Calculated properties

the gas-phase dissociative ionization e⁻ + GeMe2F → GeMe2 + F⁺ + 2 e⁻ was studied in CCSD(T)//ωB97X-D3(BJ) (remark: not checked against measurements; a structure keeps a stray imaginary mode), where its thermodynamic threshold (T = 0 K) equals 21.68 eV.
Within r2SCAN+rVV10 on rescaled rev-vdW-DF2 geometries, Ni substituting for one Nb atom at a depth of 4.1 Å in Si-terminated NbSi₂(101̄2) (remark: the same calculation in rev-vdW-DF2 missed its lab check on pure metals) is found to have a formation energy of substitutional Ni with respect to elemental solid Nb and ferromagnetic bulk Ni of 2.66 eV.
Within r2SCAN+rVV10, a free-standing (100) film of 6 cation layers cut from monoclinic (P21/c) HfO2 (with 2 × (O replaced by NH) on each face per 27 Å² cell) (remark: not checked against measurements) is found to have a cation sublattice layer spacing L1–L2 (L1 at the surface, both faces averaged) of 2.109 Å, a cation sublattice layer spacing L2–L3 (L1 at the surface, both faces averaged) of 2.770 Å and a cation sublattice layer spacing L3–L4 (L1 at the surface, both faces averaged) of 2.234 Å.
Within ωB97M(2)//PBE0-D3(BJ), the gas-phase reaction TaF3Cl2 → TaF3Cl + Cl is found to have a bond-breaking enthalpy at 298 K of 405.4 kJ mol⁻¹.
Within ωB97X-D3(BJ), gaseous MoMeF4⁺ (singlet, cation of: tetrafluoro(methyl)molybdenum) (remark: a ground state's spin is unsure) is found to have a Mo–C separation of 2.070 Å, a length of the shortest bond between central Mo and ligand F of 1.770 Å, a longest centre–ligand distance r_max(Mo–F) of 1.794 Å, a smallest angle between Mo–C and Mo–F bonds at the same Mo atom of 82 degrees, a largest angle subtended at Mo by C and F of 117 degrees and a smallest fluorine–molybdenum–fluorine angle of 92 degrees.
Within LC-ωPBE-D3(BJ)/SMD//B3LYP-D4, the aqueous cleavage of the Si-H bond of Si(AsH2)(SiH3)(OH)-H (a cluster model of silicon with arsenic) by HF2⁻ (plus 3 explicit H2O, etchant conc. 1 M, proceeding associatively) (remark: this method missed its lab check) is found to have a Gibbs free energy of activation ΔG‡ at 25 °C for the greatest climb from the reactants or any previously reached minimum of 64.6 kJ mol⁻¹ and a log10 of the per-bond transition state theory rate in s⁻¹ at 25 °C in 1 M etchant of 1.5.
the gas-phase dissociative ionization e⁻ + GaMe2(Me-amd) → GaMe2⁺ + Me-amd + 2 e⁻ (Me-amd: N,N'-dimethylacetamidinato) was studied in ωB97M-V//ωB97X-D3(BJ) (remark: not checked against measurements), where its thermodynamic threshold (T = 0 K) equals 10.03 eV.
Within LAK, scandium phosphide (Sc₃P₂) (Pnma, #62) (at the r2SCAN equilibrium geometry, lattice constants ordered b < a < c) is found to have a vF (Fermi-surface average) of 2.50 ×10⁵ m/s.
Within scalar-relativistic r2SCAN, the isolated neutral Be–Ag diatomic system (best candidate found for the electronic ground state) is found to have an E_HOMO at R = 0.9 Å of -3.77 eV, an E_HOMO at R = 1 Å of -3.84 eV, an E_HOMO at R = 1.1 Å of -3.92 eV, an E_HOMO at R = 1.2 Å of -3.99 eV, an E_HOMO at R = 1.3 Å of -4.06 eV and an E_HOMO at R = 1.4 Å of -4.12 eV.
One Xe atom in CH₂-bridged OSG (SiCOH) with CH₂ at 25% of the bridging sites (modeled as Si₃₂C₁₆O₄₈H₃₂) (saddle-point configuration at one model cell's migration bottleneck, inside a ring containing 8 Si, 2 C and 6 O, centre 1.61 Å from the nearest atom of the guest-free glass, minimum guest–host distance 2.93 Å (Xe–O)) was studied in r2SCAN+rVV10 (remark: the glass is a bond-switching model), where its ω_harm of the guest (highest mode, fixed host) equals 130 cm⁻¹ and its 2nd highest guest harmonic frequency in the frozen-host approximation equals 80 cm⁻¹.
the gas-phase reaction Te(tBu)2 + HF → Te(tBu)F + isobutane was studied in PBE0-D3(BJ) (remark: not checked against measurements; the barrier from the reactants' complex may be much higher), where its single-step enthalpy of the transition state relative to separated reactants at 298 K equals 189.4 kJ mol⁻¹ and its activation entropy at 298 K and 1 bar for a single step, relative to separated reactants equals -129 J/(mol K).
Within PBE0-D3(BJ), the gas-phase reaction LaCl2(SMe) → LaCl2 + SMe is found to have an initial-state La-S bond length for the ligand that is lost of 2.641 Å, a total Wiberg-Mayer bond index to the leaving ligand of 1.08, a relaxed force constant of the cleaved bond, before cleavage of 153 N/m, a q_Bader(LG), reactant (LG = leaving group) of -0.60 e and an electronic dissociation energy to unrelaxed fragments of 374 kJ mol⁻¹.